First-principles data

| crystal | space group | system | theory | result |
|---|---|---|---|---|
| CaTlCl$_3$ | Pm$\bar{3}$m, No. 221 | in the unit cell of CsCaCl$_3$ | MACE-MPA-0 (machine-learned potential) | polycrystalline longitudinal elastic wave velocity v$_l$ 3.082 km/s; speed of sound (shear waves, polycrystal) 1.684 km/s; Debye temperature from elastic constants 174.7 K |
| WSnO$_5$ | Pm, No. 6 | +1% biaxial strain parallel to (001) | PBE0@PBE | computed smallest direct gap 3.312 eV |
| NbZrC$_2$ | R$\bar{3}$m, No. 166 | - | LDA | formation energy -0.86 eV per atom |
| CuIn2SnO6 | P-6m2 | at 5 GPa | r2SCAN | cell parameter a 3.509 Å; lattice constant c 11.45 Å; theoretical density 6.908 g/cm^3; average distance from each atom to its closest neighbor 1.996 Å; shortest bond length from Cu to its first coordination sphere 1.908 Å; maximum first-shell Cu–neighbour separation r$_{max}$ 2.026 Å |